First-principles data

Compound & System & Method & Remark & Result \\
\hline
monolayer boron phosphide on a polar monolayer of α-In2Se3-type Ga2Se3 & 2×2 on √3×√3 cells, rotated by 30°, the polar layer strained to fit, the polar layer's dipole towards boron phosphide, which lies on its fourfold side & r2SCAN+rVV10 & not checked against measurements & valence band offset (boron phosphide's edge minus the polar layer's) -0.536 eV; valence band edge of boron phosphide relative to the vacuum below the polar layer -6.710 eV; conduction band offset (boron phosphide's edge minus the polar layer's) -0.831 eV; conduction band edge of boron phosphide relative to the vacuum below the polar layer -5.637 eV \\
2D heterojunction of monolayer SnS2 and polar α-In2Se3-structured monolayer In2Te3 & 30°-twisted 2×2-on-√3×√3 heterostructure, misfit strain in the polar layer, its tetrahedral side in contact, its dipole directed toward SnS2 & r2SCAN+rVV10 & not checked against measurements; rough, as the gap is nearly or fully closed & valence band maximum of SnS2 relative to that of the polar layer -1.949 eV; valence band edge Ev of SnS2 referenced to the vacuum level beneath the polar layer -7.541 eV; energy of the SnS2 conduction band minimum minus that of the polar layer -0.910 eV; EC of SnS2 relative to E_vac on the polar-layer side of the stack -5.646 eV \\